Calculated properties

RPBE on r2SCAN geometries run on initially clean Si(100)-p(2×2) (asymmetric dimers) with 6.8 F/nm² added, recoil ejection of SiF from the surface, center-of-mass impulse on SiF along the outward normal, with its Si atom 1.51 Å below the highest atom and 3 Si-Si bonds to the substrate, cell area 1.18 nm², T = 0 K (remark: the same calculation in r2SCAN missed its lab check on differences between elements' cohesive energies) finished: energy cost of removing a neutral SiF group with both fragment and surface held rigid = 5.46 eV